DFT results

Crystal; System; Method; Remark; Nearest-neighbour distance from Rh [Å]
an extra Rh atom in amorphous Nb2O5; charge 0, mean over cells' lowest sites; r2SCAN meta-GGA; "this method missed its lab check; a learned potential made the glass; an electronic state is unsure"; 2.08